stannite-type Cu$_2$HgSiTe$_4$ by r2SCAN+rVV10 -> formation energy -0.1 eV per atom
Rh$_3$Sb (Pmmn, no. 59) by r2SCAN -> formation energy -0.2 eV per atom